Crystal & Symmetry & Case & Functional & Remark & Result \\
\hline
gallium monoarsenide (GaAs) & - & Ga-on-As antisite (Ga_As), charge -1, spin 1/2, about C3v symmetry, nucleus: Ga with 3 As at 2.45 to 2.46 Å and 1 Ga at 2.55 Å, 2.55 Å from the atom with the most spin & r²SCAN on HSE06 geometries & - & N↑ − N↓ in the atom's Voronoi cell 0.211 electrons \\
amorphous Ga-Zn-O with Ga:Zn = 1:1 & - & O atom (bonded to 1 Ga and 3 Zn; 3.39 Å from the defect) at interstitial H (charge -1; as H on metal; nearest metals Zn at 1.6 Å, Ga at 2.6 Å, Zn at 2.6 Å, Zn at 3.0 Å and Ga at 3.1 Å) & LAK on r²SCAN geometries & such values missed their lab check; a learned potential made the glass; usually not the lowest form at this charge; the sign means little, as η is near 1 & C_Q (e²qQ/h) of ¹⁷O 2.20 MHz \\
gaseous InMeI & - & name: iodo(methyl)indium & ωB97M-V//ωB97X-D3(BJ) & - & cation energy change on optimisation from the neutral molecule's geometry -0.99 eV; energy change on structural relaxation of the anion after vertical electron attachment -0.53 eV \\
CO2 on Si-terminated Mo5Si3(110) & - & - & rev-vdW-DF2 & - & zero-point energy change on adsorption (ΔZPE) 0 eV; Bader charge on the adsorbate (net) -1.28 e; adsorption-induced work function change at a coverage of one adsorbate per 1.01 nm² 0.47 eV; wavenumber of the stiffest harmonic adsorbate mode 1734 cm^-1 \\
[Ru(C3H2O4)(H2O)4]⁺/⁰ couple in water & - & ligand, in any protonation state: malonate & PBE0-D3(BJ)/SMD//B3LYP-D4 with no outer waters and a literature proton hydration energy & the same calculation in ωB97M-V/SMD missed its lab check; the method's mean absolute error on like measurements is 0.38 V & E°_red (vs. SHE) 0.09 V \\
GaAs (F-43m) with Sn on 1.56% of the Ga sites (3.4×10²⁰ cm⁻³) & - & periodic array of neutral dopants, at the undoped r2SCAN lattice, no spin-orbit coupling & r2SCAN meta-GGA & not checked against measurements & electron–dopant coupling strength (RMS matrix element × cell volume, Δk = 0.96 Å⁻¹, 0.43 eV from the CB edge) 73 eV Å³ \\
gaseous IrF2(OH)⁻ & - & doublet, anion of: difluoro(hydroxo)iridium & r²SCAN-D4//ωB97X-D3(BJ) & - & ΔEel(doublet → quartet) 0.04 eV \\
transition state in the aqueous cleavage of the Ge-Si bond of Ge(SiH3)(OH)2-SiH3 (a cluster model of SiGe) by acid hydrolysis with H3O⁺ & - & 3 further explicit waters, etchant at 1 mol/L, direct path with no adduct; at this point: Ge-O forms, Ge-Si breaks and 3 H transfers & ωB97M-V/SMD//B3LYP-D4 & - & Wiberg bond order (WBO) of the germanium–silicon bond to the leaving group 0.15; net atomic charge of the germanium centre from intrinsic atomic orbitals 1.27 e; intrinsic atomic orbital (IAO) charge of the departing silicon -0.23 e; Wiberg bond index of the forming Ge–O bond 0.71 \\
interstitial C solute atom at the Σ27 asymmetric grain boundary of bcc Mo, (1 -4 1)/(-11 -4 5), 35.4° & - & site 21 of 67, sorted from most to least stable with an ML potential, 0.79 solute atoms nm⁻² & RPBE & not checked against measurements & binding energy relative to the solute's most stable bulk Mo site, negative when bound -1.42 eV \\
aluminium nitride (AlN) & P63mc, #186 & ordered alloy with yttrium at a site fraction x = 1/2 on the aluminum sublattice, wurtzite, charge-neutral AlYN2 supercell, space group P3m1, Y occupying entire (0001) planes, uniaxial tension along [0001], other stress components relaxed & GGA-PBEsol & not checked against measurements; earlier instabilities weren't tested & ideal tensile strength (first maximum of the true stress) 25.6 GPa; ε_eng at peak tensile stress 18.9 %; relative change in theoretical tensile strength σth vs. the pure host -37.7 % \\
hydrolytic Si–N scission mediated by aqueous HF in a Si(NH2)3-N(SiH3)2 cluster representing silicon nitride & - & 3 additional explicit water molecules, 1 M etchant, associative mechanism & r²SCAN-D4/SMD//B3LYP-D4 & this method missed its lab check & Gibbs free energy of intermediate 6 (adduct) relative to the separated reactants at 25 °C -15.8 kJ/mol; Gibbs energy of the seventh transition state relative to the separated reactants (Si-N breaks, 25 °C) -11.8 kJ/mol; Gibbs energy ΔG of the post-reactive complex relative to the reactants at infinite separation (25 °C) -92.3 kJ/mol \\
the gas-phase dissociative electron attachment e⁻ + InF(OH) → InF⁻ + OH & - & - & ωB97M-V//ωB97X-D3(BJ) & not checked against measurements & thermochemical threshold Eth(0 K) 1.30 eV \\
bcc W Σ3[1-10](33-2)/(-1 -1 14) ATGB & - & - & GGA-PBEsol & the same calculation in r2SCAN missed its lab check & GBE (grain boundary energy) 1.574 J/m2 \\
hydroxylated α-cristobalite SiO2(101) with 4.9 single silanols per nm² & - & reaction O-W(NtBu)2(NMe2)* + H2O → O-W(NtBu)2(OH)* + HNMe2 (co-reactant's ligand exchange; following O-H* + W(NtBu)2(NMe2)2 → O-W(NtBu)2(NMe2)* + HNMe2; the grafted W is bonded to one O of the surface), lateral cell area of 1.63 nm² & r²SCAN+rVV10 & - & lower bound on the imaginary frequency of the transition state 727 cm^-1 \\
C-doped SrTiO3 perovskite (1 C replacing Ti per 4 f.u.) & - & stress-free, space group P1, pseudocubic axes a ≤ b ≤ c, single domain at 0 K and fixed strain & r²SCAN+rVV10 with PBEsol's Born charges and ε∞ & this method missed its lab check; the cell is polar, so this may be a frozen ferroelectric's response; omits the quantum motion that keeps real SrTiO3 non-polar & large-signal εr (E ∥ c, ±1 MV/cm) 64.9; induced polarization at 1 MV/cm in the stiffer direction along the c axis 5.30 μC cm⁻²; capacitive energy density on charging to 1 MV/cm along +c or −c, whichever is dielectrically stiffer 2.48 J/cm³; P_ind (1 MV/cm, c axis, softer polarity) 6.02 μC cm⁻²; electrostatic energy density stored under a field of 1 MV/cm applied in the softer sense of the c axis 2.90 J/cm³ \\
the gas-phase dissociative ionization e⁻ + ZnMe(CH2tBu) → Zn(CH2tBu) + CH3⁺ + 2 e⁻ & - & - & B2GP-PLYP-D3(BJ)//ωB97X-D3(BJ) & not checked against measurements & thermochemical threshold Eth(0 K) 12.80 eV \\